Simulation summary

Q: What does DFT-LDA give for InN (+3% shear, axes [1-100] and [0001])?
A: The energy relative to the unstrained cell is 2.073 meV/atom and the shear stress is 1.482 GPa.

Q: What does WC give for tetragonal ScPdGa5 (P4/mmm, no. 123)?
A: The formation energy is -0.53 eV per atom.

Task: estimate the PET-MAD-S 1.6 (machine-learned potential) result for orthorhombic TiWGe2Si2 (F222, no. 22).
Answer: shear modulus (Hill average) 116.8 GPa, Young's modulus (Hill average) 279.1 GPa, Poisson's ratio (Hill average) 0.195, longitudinal speed of sound in a polycrystal 6.095 km/s, transverse speed of sound in a polycrystal 3.753 km/s and elastic Debye temperature 506.1 K

Q: What does r²SCAN give for cubic Cs2KWF6 (Fm-3m, no. 225) (remark: without LO-TO splitting)?
A: The highest zone-center phonon is 536 cm⁻¹.